DFT results

| Crystal | Symmetry | System | Functional | Remark | Result |
|---|---|---|---|---|---|
| BeZnSe<sub>2</sub> | P3m1, No. 156 | shear strain of +4.5% between the [0001] and [11-20] directions | DFT (PBE) | without LO-TO splitting | highest zone-center phonon frequency 492 cm⁻¹ |
| BaAu<sub>5</sub> | P6/mmm, No. 191 | - | r²SCAN+D3(BJ) | - | density of states within about 0.2 eV of the Fermi level 0.446 states/eV per atom |
| Ga<sub>2</sub>NP | Cm, No. 8 | ε_[100] = +1%, uniaxial | DFT (PBEsol) | - | calculated band gap 0.00 eV |
| AgBiCl<sub>4</sub> | - | freestanding sheet, at the lattice parameters of NaBiCl<sub>4</sub> | DFT (PBE) | - | calculated smallest direct gap 1.634 eV |